Computed values

[r2SCAN meta-GGA] ordered CrRuFeIn0.5Ga0.5 (#115), 1 + 1 superlattice: electronic DOS in a window of about ±0.4 eV centered on the Fermi energy = 0.904 states/eV per atom, spin polarization around the Fermi energy = 1.27 %, maximum site-projected spin moment = 2.618 Bohr magnetons
[DFT (PBEsol)] SnIn (#129), 4 + 4 superlattice: electronic DOS in a window of about ±0.4 eV centered on the Fermi energy = 0.517 states/eV per atom